DFT results

Task: estimate the r2SCAN meta-GGA result for YAcCu2Ge2 (space group P-3m1).
Answer: formation energy -0.72 eV per atom

Task: estimate the r2SCAN+rVV10 result for Rb2YPaTe4 (space group P2/m).
Answer: formation energy -1.39 eV per atom

Task: estimate the r2SCAN meta-GGA result for HfNiRhSn (space group F-43m).
Answer: formation energy -0.61 eV per atom

Q: What does r2SCAN meta-GGA give for Ca5Bi (space group Cmmm)?
A: The formation energy is -0.35 eV per atom.

Task: estimate the r2SCAN meta-GGA result for Na2WO2F4 (space group Pbcn).
Answer: formation energy -2.84 eV per atom

Q: What does r2SCAN meta-GGA give for Ta6W5Rh (space group Immm)?
A: The formation energy is -0.19 eV per atom.

Task: estimate the r2SCAN meta-GGA result for Ag2CuAl (space group P4mm).
Answer: formation energy -0.06 eV per atom

Task: estimate the r2SCAN meta-GGA result for KSr(CO3)2 (space group C2/c).
Answer: formation energy -1.96 eV per atom